| crystal | method | maximum p-type thermoelectric figure of merit at 900 K (κ$_L$ scaled from 300 K) |
|---|---|---|
| tetragonal PbTeO$_3$ | derived from AMSET without the carriers' screening of phonons (r²SCAN's bands fitted to HSE06's, with spin-orbit coupling), and from the phonons' Boltzmann equation (r²SCAN+rVV10) | 0.407 |